First-principles data

formula; space group; case; theory; lowest ω_opt(Γ) (< 0 if imaginary) [cm^-1]
Sr3Ca3SnS8; R-3m; -3% uniaxial strain along [11-20]; GGA-PBEsol; 67.96